compound & space group & case & functional & remark & result \\
\hline
Hf$_2$Si$_2$O$_5$N$_2$ in the amorphous state & - & one Ar atom, at one cell's lowest site, centred 2.61 Å from the nearest atom of the undisturbed glass, closest contact Ar to O 2.81 Å & r²SCAN+rVV10 & not checked against measurements; a learned potential made the glass & gas insertion energy E$_{ins}$ (w.r.t. the free gas, negative for binding) 0.16 eV; E$_{sol}$(with ZPE) − E$_{sol}$(without ZPE) 0.02 eV \\
Ru(acac)3 adsorbed on Al-terminated RuAl(100) precovered with 22.3 Ru per nm² & - & 1.61 nm² cell, acac: acetylacetonate & RPBE//rev-vdW-DF2 & the same calculation in rev-vdW-DF2 missed its lab check on clean surfaces; the search may have missed a lower arrangement of the layer; it binds differently on the clean surface & ΔΔE_ads vs. clean surface (positive = weaker binding) -2.18 eV \\
Pd at the Σ7 (0001) twist grain boundary in hcp Ru & - & one solute atom per 1.33 nm² & DFT (PBEsol) & only its sign in r2SCAN was checked against measurements & Rice-Wang change in work of separation per solute atom, solute at its most stable site on either fracture surface (negative if embrittling) -0.41 eV \\
(CH3)2NNH2 adsorbed on CO-precovered Ir(111) with 7.8 CO per nm² & - & in-plane cell area 1.03 nm² & optB88-vdW//rev-vdW-DF2 & the same calculation in rev-vdW-DF2 missed its lab check on clean surfaces; the layer rearranges into a higher form than its reference, and a lower one may exist & adsorption energy E$_{ads}$ (negative = bound) -1.15 eV; ΔΔE_ads vs. clean surface (positive = weaker binding) 0.68 eV \\
zinc-blende GaP & F$\bar{4}$3m, cubic & vacancy–hydrogen defect pair (V$_{P}$–H$_{i}$), charge 0, C2v symmetry, atom: the defect's H, with 2 Ga as neighbours & DFT (r2SCAN) & the cell may be too small; may depend on the cell's size and k-points & single-atom spring constant k$_{max}$ along the stiffest direction with all other atoms clamped 2.48 eV/Å²; self-force constant along the middle principal axis with the rest of the lattice frozen 2.18 eV/Å²; self-force constant along the softest principal axis with the rest of the lattice frozen 1.85 eV/Å²; harmonic ZPE(H) − ZPE(D) 41 meV \\
pre-reactive complex for the protonolysis reaction Mo(NH$_2$)$_3$Cl + NH$_3$ → Mo(NH$_2$)$_4$ + HCl in the gas phase & - & triplet & PW6B95-D3(BJ)//ωB97X-D3(BJ) & not checked against measurements & H$_{rel}$ (298 K, separated reactants as zero) -78.3 kJ/mol \\
bare CoSi2(111), ending in a Si-Co-Si trilayer & - & ordered monolayer of the phosphonic acid C4H11O3P (R-PO(OH)2 → RPO3H* + ½ H2, R = butyl), 4.1 molecules per nm², 2 per cell & rev-vdW-DF2 & not checked against measurements; a packing that reacted further is lower, so the layer may not last & monolayer formation energy per molecule from the uncoated substrate and the vapor (negative values favorable) -2.27 eV; areal reaction energy ΔE/A (uncoated surface and gas as reference, ΔE < 0 favorable) -9.3 eV/nm² \\
Sb/Re(0001) (single adatom) & - & - & r²SCAN+rVV10 & this method missed its lab check on barriers & minimum activation energy for surface diffusion by hopping 0.145 eV \\
a bilayer of PtSSe (S-Pt-Se from the bottom) on PtS2 sliding from AbC AbC to AbC BcA stacking & - & sites lettered from the bottom, anions in capitals, strained to a common lattice & HSE06-D3(BJ) on r²SCAN+rVV10 geometries & not checked against measurements & change in the electrostatic potential offset (upper vacuum plateau minus lower) 14.1 mV; half the magnitude of the change in 2D out-of-plane polarization on switching 0.063 pC/m \\
Si(100)-(2×1) with the dangling bond of each dimer atom saturated by H & - & band of the C-C stretch of CH3 bonded to C (the lower in wavenumber of 2 such; 2 modes per cell) at the reacting site after the step Si-H* + Ir(acac)3 → Si-Ir(acac)2* + Hacac, 1.2 nm² cell & DFT (PBEsol) & the product may have lower forms & harmonic vibrational frequency (intensity-weighted average) 954 1/cm \\
c-In$_2$O$_3$ & - & manganese-on-indium substitution (Mn$_{In}$), on the In site with 6 O neighbours at a mean 2.18 Å, net spin 3 μB at charge +1 and 4 μB at charge 0, in a metastable form at charge 0 & HISS + one-dimensional multiphonon theory with HSE06 coupling & the carrier changes its orbital on the way; from an extrapolated curve; other routes probably dominate; depends on where the coupling is taken; such values missed their lab check badly, and real capture can be far faster & σ$_n$ (direct multiphonon, 300 K, q = +1) 4.9e-15 cm² \\
surface-fluorinated monoclinic HfO$_2$($\bar{1}$11) (F coverage: 18.3 atoms/nm²) & - & reaction HfBr* + F* + HBr(g) → HfBr2* + HF(g) at a top Hf atom (originally bonded to 6 F; already out on the surface, 6.3 Å from its lattice site), in a rebuilt form of the surface, 1.31 nm² cell & r²SCAN+rVV10 & not checked against measurements; the surface has many rebuilt forms, and lower ones may exist; the surface is metastable, as it has a lower form & ligand uptake energy (negative = exothermic) 0.26 eV \\
rutile GeO$_2$ & P4$_2$/mnm, tetragonal & aluminum–gallium defect pair (Al$_{Ge}$–Ga$_{Ge}$), in its lowest form at each charge & hybrid DFT (HSE06) & the supercell may bias an open shell's anisotropy; not checked against measurements & P$_{min}$ (q = -1, E$_F$ at VBM), lowest principal value of the elastic dipole tensor P$_{ij}$ (P > 0 for expansion) 1.5 eV; middle principal elastic dipole moment at charge -1, Fermi level at VBM (sign convention: positive expands the crystal) 6.4 eV; maximum eigenvalue of the elastic dipole tensor P$_{ij}$ for q = -1 and E$_F$ = E$_{VBM}$ (positive = expansive) 8.0 eV \\
bilayer of GaSe-type Ga2SeTe (Te-Ga-Ga-Se from the bottom) on SnSe2 in AbC AbbA stacking & - & sites lettered from the bottom, anions in capitals, strained to a common lattice & optB86b-vdW & not checked against measurements; rough, as the gap is nearly or fully closed; sensitive to the choice of valence shells & vdW gap d$_{vdW}$ (atomic plane to atomic plane) 3.142 Å \\
TaN & P$\bar{6}$2m, hexagonal & I bound to the Ta vacancy, the lowest of the inequivalent Ta sites, I next to 3 N and 1 Ta & PBEsol on rescaled r²SCAN geometries & not checked against measurements; the small cell strains the interstitial, raising its energy; includes the vacancy's move to another kind of site & ZPE-uncorrected E$_{bind}$(I_i–vacancy) with attraction taken as positive 8.01 eV; trapping energy of interstitial iodine at the vacancy (positive if trapping is favourable, including r2SCAN zero-point energy) 8.03 eV \\
interstitial Rh in amorphous GeSe & - & charge +1, Fermi level at mid-gap, mean over cells' lowest sites & r²SCAN+rVV10 on r²SCAN geometries & not checked against measurements; a learned potential made the glass & solution energy relative to bulk Rh -0.88 eV; solution energy relative to a free Rh atom -6.67 eV \\
monoclinic Ga$_2$O$_3$ & - & hafnium–magnesium defect pair (Hf$_{Ga}$–Mg$_{Ga}$), in its lowest form at each charge & hybrid DFT (HSE06) & not checked against measurements & relaxation volume in charge state 0 10.6 Å3; rate of change of formation energy with (001) in-plane biaxial tensile strain at charge 0 -168 meV/%; ∂E$_{form}$/∂ε for [100] uniaxial loading with free lateral relaxation, tensile strain positive, charge 0 -41 meV/% \\
complex between the products Ni(CH$_2$CHCH$_2$)Br and CH$_3$CHCH$_2$ of the gas-phase Ni(CH$_2$CHCH$_2$)$_2$ + HBr protolysis & - & singlet & ωB97X-D3(BJ) & - & separation of the hydrogen and carbon atoms between which the reaction forms a bond 1.10 Å; Mayer bond order (MBO) of the H–C bond created during the reaction 0.95 \\
amorphous In-Zn oxide (In:Zn = 1:3) & - & Zn atom (bonded to 3 O; 1.15 Å from the defect) at an O vacancy (charge 0; the missing O was bonded to 4 Zn; nearest metals Zn at 1.2 Å, Zn at 1.5 Å, Zn at 2.6 Å, Zn at 3.0 Å and Zn at 3.0 Å) & LAK on r²SCAN geometries & such values missed their lab check; a learned potential made the glass; it may ionize in a larger cell; includes a lasting rearrangement of the glass & QCC C_Q for Zn-67 -15.2 MHz \\
wurtzite AlN & P63mc & B on Al's site next to Ga on Al's site, charge +1, spin 1/2, about C1 symmetry, nucleus: B with 3 N at 1.52 to 1.53 Å, part of the defect, 2.7 Å from the atom with the most spin & r²SCAN on HSE06 geometries & - & ¹¹B quadrupolar coupling constant C$_Q$ 3.69 MHz; Voronoi spin population of the atom -0.001 electrons \\
solution-phase oxidation of the Ge-Ge linkage of GeH$_2$(OH)-GeH$_3$ (a molecular cluster representing germanium) by H$_2$O$_2$ together with HF in water & - & 3 further explicit waters, etchant at 1 mol/L, its parts already together, multistep oxidation & LC-ωPBE-D3(BJ)/SMD//B3LYP-D4 & this method missed its lab check; ωB97M-V's barriers for Ge and SiGe are far above those from measured etch rates & Gibbs free energy barrier at 25 °C (largest rise from the reactants or any preceding minimum) 148.5 kJ/mol; log10(k$_{Eyring}$/s⁻¹) per bond at 25 °C with 1 mol/L pre-associated etchant -13.2 \\
amorphous HfO$_2$/amorphous SiO$_2$ heterostructure & - & O atom (bonded to 3 Hf at 2.05 to 2.11 Å; 2.5 Å from the defect's centre; 2.1 Å into the amorphous HfO2 from the interface) at an O vacancy with added H (charge -1; 1.6 Å into the amorphous HfO2 from the interface) in a stack & PBEsol ΔSCF on HSE06 geometries & atoms' shifts narrowly missed their lab check; one small model of the interface; includes a wider rearrangement of the stack; atoms move off their sites & O 1s CLS vs. the same atom with the defect absent -0.50 eV; initial-state part of the defect-induced O 1s BE shift (same atom, with vs. without the defect) -0.50 eV; final-state (screening) contribution to the O 1s binding energy shift relative to the same atom in the defect-free structure 0.00 eV \\
Ga-Zn-O in the amorphous phase (Ga:Zn at. ratio 5:1) & - & O atom (bonded to 3 Ga; 2.87 Å from the defect) at an O vacancy (charge +2; the missing O was bonded to 2 Ga and 1 Zn; nearest metals Zn at 2.1 Å, Ga at 2.4 Å, Ga at 2.6 Å, Ga at 2.9 Å and Ga at 3.2 Å) & DFT (r2SCAN) & not checked against measurements; a learned potential made the glass; without the cell's charged background, about 0.2 eV higher per unit of positive charge; with the core hole its sign may differ & O 1s BE shift (initial state only) vs. mean O BE of the defect-free film 0.41 eV; change in the atom's initial-state O 1s binding energy on introducing the defect -0.05 eV \\
second transition state for V–O bond cleavage in VO(OH)$_2$-OVO(OH)$_2$ (V$_2$O$_5$ cluster model) by HCl in aqueous solution & - & 3 further explicit waters, etchant at 1 mol/L, its parts already together, a path on which the metal first binds the new group; at this point: H transfer & B3LYP-D4/C-PCM & - & distance between the central V and the leaving O 1.827 Å; absolute value of the imaginary frequency 676 1/cm \\